First-principles data

With ωB97M-V/SMD//B3LYP-D4, we obtain for Sn–N bond cleavage in Sn(OH)3-NHSn(OH)3 (a cluster model of an oxidized tin nitride surface) by HF2⁻ in aqueous solution (3 further explicit waters, etchant at 1 mol/L, a path on which the metal first binds the new group) (remark: this method missed its lab check; the metal has fewer neighbors than in many solids, so may react far more easily than its film; the metal may hold too few waters; ωB97M-V's barriers on metals are below measured ones; forms with a further bridge, which can be much lower, were left out) a maximum Gibbs energy rise from the reactants or any minimum to a later transition state at 25 °C of 71.2 kJ/mol and a lg(k/s⁻¹) per bond from Eyring theory at 25 °C and c(etchant) = 1 mol/L of 0.3.

Calculations on an In atom (bonded to 5 O; 3.64 Å from the defect) at an O vacancy (charge +2; the missing O was bonded to 3 In and 1 Ga; nearest metals In at 2.0 Å, In at 2.1 Å, Ga at 2.3 Å, In at 2.5 Å and Ga at 3.3 Å) in amorphous indium-gallium oxide (1:1 In:Ga) with DFT (r2SCAN) (remark: not checked against measurements; a learned potential made the glass; without the cell's charged background, about 0.2 eV higher per unit of positive charge; with the core hole its sign may differ) yield an initial-state In 1s core-level shift (CLS) from the mean In binding energy in the defect-free film of 0.40 eV and a defect-induced initial-state shift in the In 1s binding energy of the same atom of 0.01 eV.

Calculations on the removal of one surface atom as AlBr3(g) on initially bare α-Al2O3(1-102) with 1.6 × 10¹⁴ O atoms/cm² each replaced by 2 Br (1.22 nm² cell) with rev-vdW-DF2//r2SCAN+rVV10 (remark: not checked against measurements; a rebuilt layer, which a real surface needn't reach; an upper bound) yield a lowest-energy removal cost among the sites examined, any ligands taken off the surface of 4.07 eV.

With ωB97M-V//ωB97X-D3(BJ), we obtain for the gas-phase abstraction Ir(Me-amd)(CO)2 + Cl → Ir(CH3NC(CH2)NCH3)(CO)2 + HCl (Me-amd: N,N'-dimethylacetamidinate) (remark: this method missed its lab check on activation energies) an activation enthalpy at 298 K relative to the separated reactants on the doublet surface of -21.4 kJ/mol.

With r2SCAN+rVV10, we obtain for the reaction Al* + 3 F* + 2 CF3COOH(g) → AlF(CF3COO)2(g) + 2 HF(g) at the added Al atom (originally bonded to 5 F) on α-AlF3(01-12) + 1 AlF3 (1.92 nm² cell) (remark: this method missed its lab check on which materials etch) an overall energy of reaction per atom etched of 3.42 eV.

With binary-encounter-Bethe (BEB) theory on G0W0 levels//ωB97X-D3(BJ), we obtain for gaseous ZrCpF3 (name: (cyclopentadienyl)trifluorozirconium) (remark: not checked against measurements) an electron-impact total ionization cross section (TICS) at 10 eV of 0.0210 Å², an electron-impact total ionization cross section (TICS) at 12 eV of 0.538 Å², an electron-impact total ionization cross section (TICS) at 15 eV of 1.52 Å², an electron-impact total ionization cross section (TICS) at 20 eV of 5.06 Å², an electron-impact total ionization cross section (TICS) at 30 eV of 10.7 Å² and an electron-impact total ionization cross section (TICS) at 50 eV of 16.1 Å².

Calculations on interstitial C near the interface of Al2O3 on 4H-SiC(0001) (4.0 Å into the amorphous Al2O3 from interface 2, the C face, (000-1), of 4H-SiC against Al2O3, bonded to 1 Al + 2 O at charge +2, bonded to 5 Al at charge -4) with DFT (r2SCAN) (remark: one site in one model; includes a wider rearrangement of the stack; not converged with the cell's size; the same calculation in HSE06 missed its lab check) yield a defect level (+2/0) above EV of 4H-SiC of 0.35 eV.

With DFT-PBEsol, we obtain for the [1-11]-oriented step edge on the (110) face of WSi2 (tungsten disilicide) (C11b structure, unreconstructed, one layer high, from the vicinal (4 3 -1) surface with terraces 13.7 Å wide, lowest-energy edge termination in PBEsol at midway chemical potentials, whose least coordinated atom is Si with 5 neighbours, stoichiometric, mean over the Si atoms with 8 neighbours within 3.13 Å) a displacement Δz from the ideal bulk site along the outward normal of the vicinal surface of 0.02 Å and an average bond length change relative to bulk of 0.1 %.

Calculations on a Bi-vacancy complex (Bi_C–V_C) in diamond (carbon) (in the lowest form on its migration path) with hybrid DFT (HSE06) (remark: depends on the cell's size; the same calculation in r2SCAN missed its lab check) yield a lowest principal value of the force dipole tensor at defect charge q = -1, Fermi level at the top of the valence band (positive when it dilates the crystal) of 7.2 eV, an intermediate principal double-force moment of the defect (elastic dipole, positive = expansive), charge -1, Fermi level at the top of the valence band of 56.7 eV and an elastic dipole tensor, max. principal value (q = -1, EF at VBM, > 0 for expansion) of 56.7 eV.

Calculations on a Se substitutional on P (Se_P) in ordered Ga0.25Al0.75P (space group No. 215) (an ordered alloy, with the pure elements as reservoirs) with rev-vdW-DF2 with HSE06 band edges (remark: not checked against measurements) yield a defect formation energy with EF halfway between the VBM and CBM of -0.19 eV and a favoured charge state with the Fermi energy at the middle of the band gap of 1 e.

Calculations on a Ga atom (bonded to 4 O; 3.21 Å from the defect) at interstitial H (charge -1; as a hydroxyl; nearest metals In at 2.4 Å, In at 2.7 Å, In at 2.7 Å, In at 3.0 Å and Ga at 3.2 Å) in amorphous In-Ga-Zn-O (In:Ga:Zn = 3:1:1) with DFT (r2SCAN) (remark: not checked against measurements; a learned potential made the glass; the structure isn't a minimum in HSE06; it may ionize in a larger cell; metals trap two of the electrons, and in HSE06 such forms are almost never as stable as charge +1; without the cell's charged background, about 0.2 eV higher per unit of positive charge; with the core hole its sign may differ) yield an initial-state Ga 1s core-level shift (CLS) from the mean Ga binding energy in the defect-free film of 0.12 eV and a defect-induced initial-state shift in the Ga 1s binding energy of the same atom of 0.21 eV.

Calculations on the V_Mo–Cl complex in MoSi2 (molybdenum disilicide) (space group No. 139) (Cl next to 5 Si, including the vacancy's formation, Cl taken from HCl with release of H2, removed Mo referred to the pure element) with DFT (r2SCAN) (remark: not checked against measurements; vacancy energies converge slowly with the cell's size in this crystal) yield a heat of solution without zero-point correction of 7.41 eV and a zero-point-corrected energy of solution ΔE_sol of 7.41 eV.

Calculations on an O atom (bonded to 2 In and 1 Zn; 3.71 Å from the defect) at interstitial H (charge +1; as a hydroxyl; nearest metals Zn at 2.4 Å, Zn at 2.4 Å, In at 2.6 Å, Ga at 2.7 Å and In at 2.9 Å) in amorphous In-Ga-Zn-O (In:Ga:Zn = 5:1:6) with DFT (r2SCAN) (remark: such values missed their lab check; a learned potential made the glass) yield a ¹⁷O QCC (C_Q) of 3.64 MHz and an electric-field-gradient (EFG) asymmetry η of 0.72.

Calculations on CHCHCCHCH* → CHCHCCHC* + H*, Al/Cu-terminated η2-CuAl(001), axes b < c < a with RPBE//rev-vdW-DF2 yield a forward barrier Ea,fwd, referenced to the adsorbed reactant of 2.05 eV.

Calculations on the N-Li pair (N_O–Li_i) in ZnO (zinc oxide) (charge 0, Cs symmetry, local vibrational mode: the 2nd highest of 6) with HSE06 at r2SCAN's lattice (remark: its lab check passed, but had no case like this) yield a harmonic wavenumber of 640 cm⁻¹.

Calculations on the product complex of the gas-phase ligand exchange Cu(acac)2 + Al(CH3)3 → Cu(acac)(CH3) + Al(acac)(CH3)2 (doublet; acac: acetylacetonate) with ωB97X-D3(BJ) yield a Cu-O bond length (bond that breaks during the reaction) of 2.10 Å, a MBO of the Cu–O bond that breaks in the reaction of 0.25, an Al-C bond length (bond that breaks during the reaction) of 4.56 Å, a MBO of the Al–C bond that breaks in the reaction of 0.00, a r(Cu–C) for the bond made in the reaction of 1.95 Å and a Mayer bond order of the Cu–C bond formed in the reaction of 1.02.

Calculations on an N atom (bonded to 3 C, and to Zn of the surface) of intact adsorbed (3-dimethylaminopropyl)dimethylindium on InGaZnO4 (amorphous, 6.9 surface OH per nm²) (coverage 0.86 per nm²) with r2SCAN+rVV10 (remark: one small patch, and a learned potential made the glass; the surface is metastable, as it has a lower form; partly dissociated, with a bond stretched by over 18%; a bond of the surface opens) yield a smallest bonded N–C distance of 1.48 Å, a length of the longest nitrogen–carbon bond of 1.50 Å, a d(N–Zn_surf) of 2.14 Å and a z coordinate relative to the highest non-hydrogen atom of the slab without adsorbate of 0.8 Å.

Calculations on the intermediate in the aqueous oxidation of the Si-As bond of SiF3-AsH2 (a cluster model of arsenic-doped silicon) by H2O2 (3 further explicit waters, etchant at 1 mol/L, multistep oxidation; at this point: adduct) with ωB97M-V/SMD//B3LYP-D4 yield a WBI of the Si–As bond to the leaving group of 0.88, an IAO charge on the central Si atom of 1.71 e, an IAO-derived partial atomic charge on the As being displaced of -0.14 e and a Wiberg bond order of the new Si–O bond of 0.51.

Calculations on a Ru interstitial defect (Ru_i) in rhombohedral BTO (space group No. 160) with DFT (r2SCAN) yield a Q_Bader(Ru), q = +6 of 1.91 e, a Q_Bader(Ru), q = +5 of 1.79 e, a Q_Bader(Ru), q = +4 of 1.59 e, a Q_Bader(Ru), q = +3 of 1.36 e, a Q_Bader(Ru), q = +2 of 1.04 e and a Q_Bader(Ru), q = +1 of 0.74 e.

With HSE06 ΔSCF on r2SCAN geometries, we obtain for an O atom (of a hydroxyl; neighbours Ga at 2.04 Å (which has 5 O), In at 2.17 Å (5 O), In at 2.49 Å (5 O); H at 1.002 Å; 1.0 Å from the defect) at an O vacancy holding two H (charge +2; as one H on metal and a hydroxyl; the missing O was bonded to 3 In and 1 Ga; nearest metals Ga at 2.0 Å, In at 2.1 Å, In at 2.2 Å, In at 2.4 Å and In at 3.6 Å) in amorphous indium-gallium oxide (3:1 In:Ga) (remark: a learned potential made the glass; without the cell's charged background, about 0.2 eV higher per unit of positive charge) a XPS chemical shift ΔEb of the O 1s level relative to its mean in the defect-free film of 1.30 eV.

Calculations on indium- and gadolinium-codoped wurtzite AlN, with 8.33% and 8.33% of cation sites occupied, respectively (stress-free, one quasi-random Al40In4Gd4N48 cell, single domain) with DFT (r2SCAN) (remark: not checked against measurements) yield a piezoelectric tensor component e33 of 1.43 C m⁻², a piezoelectric tensor component e31 of -0.58 C m⁻², a piezoelectric tensor component e15 of -0.36 C m⁻² and an e31,f piezoelectric coefficient of a substrate-clamped film of -1.05 C m⁻².

Calculations on the band of the bend of OH bonded to two Hf (the higher in wavenumber of 2 such; 3 modes per cell) at the reacting site before the step N-H* + MoO2Cl2 → N-MoO2Cl* + HCl on aminated m-HfO2(001) carrying 3.8 μ2-NH2 and 3.8 μ2-OH per nm² (1.1 nm² cell) with r2SCAN+rVV10 (remark: such values missed their lab check in r2SCAN+rVV10) yield a harmonic wavenumber of the lowest mode in the band of 1210 cm⁻¹ and an ω_harm (highest mode of the band) of 1215 cm⁻¹.

Calculations on a Ti atom (in C6H18N3Ti; bonded to 3 N, and to O of the surface) of the adsorbed product of the step O-H* + Ti(NMe2)4 → O-Ti(NMe2)3* + HNMe2 on hydroxylated bixbyite Y2O3(111) surface with 3.1 bridging OH groups per nm² (coverage 0.52 per nm²) with r2SCAN on r2SCAN+rVV10 geometries (remark: the product may have lower forms) yield a ground-state QTAIM charge of Ti of 2.06 e.

With r2SCAN+rVV10, we obtain for a short-circuited Ir(111)/Hf0.5Zr0.5O2(111)/Ir(111) capacitor with the film in the ferroelectric Pca2_1 phase (6 cation planes thick, ordered alloy, fcc Ir strained to fit the film, abrupt single-domain model, polarization counted from cubic fluorite, with 1/2 N added for each outermost cation at its top interface, polarized toward the top interface, at the interface that the polarization points away from) (remark: not checked against measurements) a N_contacts/A for Zr(film)–Ir(electrode) of 13.3 per nm², a min. contact length (film Zr to electrode Ir) of 3.07 Å and a ⟨d⟩ of Zr(film)–Ir(electrode) contacts of 3.40 Å.